{"formula": "Cu2O5SrY", "sg": "P4/mmm, #123", "xc": "DFT-HSE06", "largest unsigned sphere-projected magnetic moment among copper sites [μ_B]": 0.81, "largest unsigned sphere-projected magnetic moment among oxygen sites [μ_B]": 0.38}